r2SCAN+rVV10 run on pristine cobalt (0001) substrate, I atom (bonded to Hf, and to 3 Co of the surface) of intact adsorbed HfI4, at a coverage of 1.19/nm² finished: d_I-Hf = 3.05 Å, shortest I–Co bond length to the surface = 2.67 Å, maximum I–Co bond distance to the substrate = 2.89 Å, Δz above the uppermost heavy atom of the adsorbate-free surface = 2.4 Å